Simulation summary

Formula & Symmetry & Case & Functional & Remark & Result \\
\hline
Y$_{2}$Hf$_{2}$N$_{3}$ & C2/m & - & LDA & - & density of states within about 0.2 eV of the Fermi level 0.331 states/eV per atom \\
Y2Pd2In & P4/mbm & (100) surface, 7.7 Å film & r2SCAN+SOC & - & surface energy 1.4 J/m² \\
KNa$_{2}$YBr$_{5}$Cl & P1 & - & PET-MAD-S 1.6 (machine-learned potential) & - & energy of formation -2.1 eV per atom \\
Pt$_{5}$Al & P4/mmm & - & EAM (force field) & - & volume 15 Å³ per atom \\
Ca$_{3}$Sn(0001) surface & P6$_{3}$/mmc & 11.1 Å film & r2SCAN & - & surface energy 0.7 J/m² \\
Ti$_{6}$Co$_{5}$ & Cmmm & neutral Ti self-interstitial, 33-atom cell & PBEsol & - & density of states within about 0.4 eV of the Fermi level 1.117 states/eV per atom \\
ZrSn$_{2}$S$_{4}$Se$_{2}$ & C2/m & two-dimensional (2D) nanosheet, 1 layer & HSE06+D3 & - & ionization potential 6.9 eV \\
FeRh4ZnSnPb & I-4m2 & - & HSE06 & doubtful: it includes the strain energy of another functional's geometry & energy of formation -0.5 eV per atom \\
Mn3Co & Fm-3m & Cu substituting for Mn (next to 8 Mn), 1 in 24 & PBEsol & doubtful & substitution energy 0.5 eV \\
bridgmanite (MgSiO$_{3}$) & Pnma & Pt dopant on a Mg site, 1 in 8 & HSE06 & - & lattice constant a 4.956 Å; lattice constant b 6.921 Å; lattice constant c 4.817 Å; mean distance from the doped site to its 8 nearest neighbours 2.331 Å; change in volume per atom 2.209 % \\
CrNiP & P$\bar{6}$2m & - & PBEsol & - & density of states within about 0.4 eV of the Fermi level 0.901 states/eV per atom; spin polarisation near the Fermi level -4.29 %; largest spin moment on one atom 1.004 μB \\
epsilon-Cu$_{3}$Sn & Pmmn & - & r2SCAN & - & density of states within about 0.4 eV of the Fermi level 0.254 states/eV per atom \\